{"formula": "HfO2:Sr,Nb (3.12 and 6.25 cat%, respectively) in the monoclinic P21/c phase", "case": "stress-free, one quasi-random Hf29Nb2SrO64 cell", "xc": "r²SCAN", "remark": "not checked against measurements", "mean electronic dielectric constant": 4.64}
{"formula": "Ba/Nb co-doped tetragonal HfO2 (P42/nmc) with 6.25% Ba and 12.5% Nb on the cation sites", "case": "stress-free, one quasi-random Hf26Nb4Ba2O64 cell", "xc": "r²SCAN", "remark": "not checked against measurements; the tetragonal cell is distorted, and is tetragonal only on average; the cell is held, and may deform if free", "mean electronic dielectric constant": 4.67}
{"formula": "HfO2:Y,P (3.12 and 3.12 cat%, respectively) in the monoclinic P21/c phase", "case": "stress-free, one quasi-random Hf30YPO64 cell", "xc": "r²SCAN", "remark": "not checked against measurements", "mean electronic dielectric constant": 4.43}